Calculated properties

Formula	Symmetry	System	Functional	Result
Mn2SiO6	Pnnm	-	r²SCAN+U	mass per unit volume 4.93 g/cc
Cr15Ga	Pm-3m	-	r2SCAN	mass per unit volume 6.74 g/cc; atomisation energy per atom 3.46 eV atom⁻¹; density of states at the Fermi energy 0.047 per eV per atom
LaNbS₄	Fmm2, No. 42	-	r²SCAN+rVV10	mass per unit volume 4.18 g/cc; energy above the lowest-energy combination of other phases 273 meV atom⁻¹; atomisation energy per atom 5.32 eV atom⁻¹
CuSi₂N₃	Imm2, No. 44	-	r2SCAN	mass per unit volume 4.60 g/cc; energy above the lowest-energy combination of other phases 148 meV atom⁻¹; atomisation energy per atom 5.45 eV atom⁻¹
SbC₂N₂F₅	Cmcm, No. 63	-	r²SCAN+rVV10	mass per unit volume 2.83 g/cc; energy above the lowest-energy combination of other phases 334 meV atom⁻¹; atomisation energy per atom 4.42 eV atom⁻¹
Y₂SbO₅	P2₁, No. 4	-	r²SCAN+rVV10	mass per unit volume 5.81 g/cc; energy above the lowest-energy combination of other phases 50 meV atom⁻¹; atomisation energy per atom 6.31 eV atom⁻¹
hafnium(II) oxide	P6̄2m, No. 189	without spin polarization	r2SCAN	mass per unit volume 12.98 g/cc; atomisation energy per atom 7.39 eV atom⁻¹; density of states at the Fermi energy 0.009 per eV per atom
CsBiMoSe5	P1	-	r2SCAN	mass per unit volume 5.06 g/cc; energy above the lowest-energy combination of other phases 47 meV atom⁻¹; atomisation energy per atom 3.36 eV atom⁻¹